{"formula": "La3NOSeS", "sg": "Cm", "xc": "DFT (r2SCAN)", "mean electronic relative permittivity": 5.823, "long-wavelength refractive index (mean over directions)": 2.413}
{"formula": "TiSiO4", "sg": "Cmmm", "case": "at 5 GPa", "xc": "rigid-ion Morse (force field)", "volume [Å³ per atom]": 9.2}